cubic Cu3Mg (space group Pm-3m, cubic); r²SCAN; bulk modulus: 112 GPa
tetragonal Co2Si2U (space group P4/nmm, tetragonal); PET-OMat-S (machine-learned potential); bulk modulus: 169 GPa
tetragonal Ba2MnO6S (space group P4/mmm, tetragonal); MACE-MPA-0 (machine-learned potential) (remark: not the ground state); bulk modulus: 107 GPa
cubic Al2La6NO (space group Fm-3m, cubic); MACE-MPA-0 (machine-learned potential); bulk modulus: 66 GPa
tetragonal Al3MnRu2 (space group P4/mmm, tetragonal); GGA-PBEsol; bulk modulus: 174 GPa
cubic FMg6NSi2 (space group Fm-3m, cubic); PET-MAD-S 1.6 (machine-learned potential); bulk modulus: 79 GPa
tetragonal Ag4Co3Cu (space group P4/mmm, tetragonal); SevenNet-0 (machine-learned potential); bulk modulus: 109 GPa
CdTiP2O8 (space group C2/m); MACE-MPA-0 (machine-learned potential); bulk modulus: 59 GPa
monoclinic AgCu2FrS2 (space group C2/m, monoclinic); GGA-PBEsol; bulk modulus: 17 GPa
hexagonal AgCuMg3Y3Zn (space group P-6, hexagonal); PET-OMat-S (machine-learned potential); bulk modulus: 55 GPa
orthorhombic AgCaScTe3 (space group Cmcm, orthorhombic); GGA-PBEsol; bulk modulus: 46 GPa
tetragonal AsBaPRu2 (space group I4mm, tetragonal); r²SCAN; bulk modulus: 91 GPa